Simulation summary

crystal  space group  case  theory  remark  result
Sc adatom on free-standing graphene with a H-passivated six-atom pore (one ring missing), one H on each of the 6 rim atoms  -  where the adatom comes to rest  r²SCAN+rVV10  -  q_Bader(Sc) 1.07 e; Hirshfeld moment on Sc 0.96 Bohr magnetons; total spin moment M_tot 1 Bohr magnetons; distance of closest approach between Sc and C atoms 2.28 Å
Sc atom dissolved interstitially in amorphous Al2O3  -  total charge +3, sample mean over the set of cells  DFT-r2SCAN  a learned potential made the glass  q_Bader(Sc) at the migration saddle 2.06 e; total magnetic moment at the transition state of migration 0 Bohr magnetons; closest-atom distance from Sc in the transition-state configuration for migration 1.94 Å; strain energy of the glass at the transition state of migration 7.33 eV
Al3Sc  Pm-3m  Sc on Al's site at the coherent twin boundary on (111), a mirror twin  r²SCAN (VASP)  -  Q_Bader(Sc), site nearest the fault plane 1.2 e; closest scandium–aluminum contact at the position nearest the plane of the fault 2.873 Å; Sc off-site displacement (site nearest the fault plane) 0.21 Å; scandium Bader net charge away from the fault (bulk-like site) 1.2 e; smallest scandium–aluminum separation well away from the fault 2.906 Å; off-site shift Δr(Sc) at a site remote from the fault 0.01 Å
cubic scandia  -  O-site vacancy (VO), in the q = 0 charge state  DFT-r2SCAN  leaves out electrons in basins with no nucleus  average net Bader charge of 2 scandium atoms at a distance of 2.1 Å from the defect centre 1.88 e; Bader charge of one Sc atom 2.2 Å from the defect center (lower value of the 2 types at that distance) 1.82 e; Bader charge of one Sc atom 2.2 Å from the defect center (higher value of the 2 types at that distance) 1.91 e; average net Bader charge of 4 oxygen atoms at a distance of 2.7 Å from the defect centre -1.40 e; net Bader charge of one oxygen atom located 2.8 Å from the centre of the defect -1.40 e; average net Bader charge of 4 oxygen atoms at a distance of 3.2 Å from the defect centre -1.39 e
silver  No. 225  Sc_Ag at the unstable stacking fault along the 1/6[11-2] slip path on (111)  DFT-r2SCAN  -  Q_Bader(Sc), site nearest the fault plane 1.60 e; nearest-neighbor distance of Sc on the site nearest the fault plane 2.861 Å; scandium Bader net charge away from the fault (bulk-like site) 1.60 e; Sc nearest-neighbour distance far from the fault plane 2.916 Å; relaxation volume far from the fault 3.4 Å3
gallium nitride  No. 186  substitutional Sc solute on the Ga site at the (0001) growth fault (I1), in the q = 0 charge state  DFT-r2SCAN  -  Q_Bader(Sc), site nearest the fault plane 1.90 e; nearest-neighbor distance of Sc on the site nearest the fault plane 2.054 Å; scandium Bader net charge away from the fault (bulk-like site) 1.90 e; Sc nearest-neighbour distance far from the fault plane 2.055 Å; relaxation volume far from the fault 5.7 Å3
Sc atom dissolved interstitially in amorphous SiO2  -  charge state +2, averaged over the lowest-energy site in each cell  DFT-r2SCAN  a learned potential made the glass  q_Bader(Sc) 1.79 e; total spin moment M_tot 1 Bohr magnetons
Sc_i in a-SiCN:H ([H] = 39 at.%)  -  charge state +1, averaged over the lowest-energy site in each cell  DFT-r2SCAN  the glass is a bond-switching model  q_Bader(Sc) 1.91 e; total spin moment M_tot 0 Bohr magnetons